DFT results

formula & symmetry & method & average DOS within approximately ±0.2 eV of the Fermi level [states/eV per atom] & second-order elastic constant C11 [GPa] & second-order elastic constant C12 [GPa] & second-order elastic constant C13 [GPa] & second-order elastic constant C33 [GPa] & second-order elastic constant C44 [GPa] \\
\hline
Au2InSn & P4/mmm & HSE06 & 0.285 & 84.58 & 77.20 & 64.14 & 120.8 & -1.35 \\